Calculated properties

Task: estimate the DFT (r2SCAN) result for Sc4BiS3 [I4/mmm] (-2% uniaxial strain along [110]).
Answer: mean transverse strain ε_trans 0.604 %

Task: estimate the hybrid DFT (HSE06) result for rhombohedral Ba2TlNbO6 [R-3, no. 148] (uniaxial [0001] strain of +0.8%).
Answer: mean transverse strain ε_trans -0.225 %

Q: What does HSE06+D3 give for δ-gallium selenide (uniaxial [1-100] strain of -2.4%)?
A: The mean transverse strain ε_trans is 0.744 %.

Q: What does DFT (r2SCAN) give for tetragonal Zr2Si (dizirconium silicide) [I4/mcm, no. 140] (uniaxial [001] strain of -0.75%)?
A: The mean transverse strain ε_trans is 0.179 %.

Task: estimate the DFT (r2SCAN) result for Sn2TiO4 [P42/mbc] (-3% uniaxial strain along [110]).
Answer: mean transverse strain ε_trans 0.624 %

Task: estimate the hybrid DFT (HSE06) result for trigonal Hg3Zn3S4Se2 [P3m1, no. 156] (uniaxial [11-20] strain of -1.5%).
Answer: mean transverse strain ε_trans 0.474 %

Task: estimate the r2SCAN+D3(BJ) result for Bi8Te3 [R-3m] (-3% uniaxial strain along [0001]).
Answer: mean transverse strain ε_trans 0.797 %

Task: estimate the r2SCAN+D3(BJ) result for rhombohedral Nb2GeSe2 [R-3m, no. 166] (uniaxial [1-100] strain of -2.4%).
Answer: mean transverse strain ε_trans 0.787 %

Q: What does r2SCAN+D3(BJ) give for trigonal TiMo2S2Se4 [P3m1, no. 156] (uniaxial [1-100] strain of -1%)?
A: The mean transverse strain ε_trans is 0.196 %.

Q: What does DFT (PBEsol) give for keatite (silica) (uniaxial [001] strain of -1.5%)?
A: The mean transverse strain ε_trans is 0.231 %.

Task: estimate the DFT (r2SCAN) result for tetragonal YPt2B2C (yttrium platinum borocarbide) [I4/mmm, no. 139] (uniaxial [001] strain of +2%).
Answer: mean transverse strain ε_trans -0.490 %

Q: What does DFT (r2SCAN) give for hexagonal SnC (tin carbide) [P63mc, no. 186] (uniaxial [11-20] strain of -1.6%)?
A: The mean transverse strain ε_trans is 0.323 %.